DFT results

compound	case	method	remark	result
gaseous PdOBr	name: bromooxopalladium	PBE0-D3(BJ)//ωB97X-D3(BJ)	not checked against measurements	vertical IP 10.05 eV; electron affinity (vertical) 3.15 eV; adiabatic electron affinity (EA_a) 3.21 eV; vertical electron detachment energy of the anion 3.28 eV
β-Si3N4	H_i–Mg_Si, charge 0, spin 1/2, about Cs symmetry, nucleus: Si with 4 N at 1.71 to 1.73 Å, 1.73 Å from the atom with the most spin	r2SCAN on HSE06 geometries	the isotropic part lacks core polarization	²⁹Si isotropic hf coupling (A_xx + A_yy + A_zz)/3 25.1 MHz; anisotropic HF interaction constant b for ²⁹Si (defined by A∥ = a + 2b) 0.39 MHz
the reaction Ru(dmpd)2* + O* → Ru(CH3C(CH)CHC(CH2)CH3)(dmpd)* + OH* on Ru(10-15)	dmpd: 2,4-dimethylpentadienyl	harmonic transition-state theory on optB88-vdW//rev-vdW-DF2	the same calculation in rev-vdW-DF2 missed its lab check on barriers; a much lower path may exist	log10 k_fwd (s⁻¹ per site, unit coverages) at 200 °C -3.5; log10 k_fwd (s⁻¹ per site, unit coverages) at 300 °C -0.8; log10 k_fwd (s⁻¹ per site, unit coverages) at 400 °C 1.2; log10 k_b (s⁻¹ per site, unit coverages) at 300 °C -11.4
O vacancy with 2 added H atoms near the amorphous HfO2/amorphous InGaZn4O7 interface	0.9 Å into the amorphous InGaZn4O7 from interface 2	DFT (r2SCAN)	one site in one model; a metastable level in HSE06; the glass itself may hold the carrier; the passivant doesn't stay bonded at the defect; the defect moves or rebonds away from this site; a nearby site is lower; a lower state of another sort isn't counted; its depth differs with its charge; the same calculation in HSE06 missed its lab check	(+4/+3) charge transition level above the VBM of amorphous InGaZn4O7 0.51 eV